compound; system; functional; remark; nuclear quadrupole coupling constant C_Q of ¹⁷O [MHz]
a-InGaZnO₄ (low density, 5.24 g/cc); "O atom (bonded to 4 In; 3.46 Å from the defect) at an O vacancy (charge +2; the missing O was bonded to 1 In and 2 Zn; nearest metals Zn at 2.2 Å, In at 2.4 Å, Zn at 3.0 Å, Ga at 3.1 Å and Ga at 3.2 Å)"; HSE06 on r2SCAN geometries; "such values missed their lab check; a learned potential made the glass"; -2.91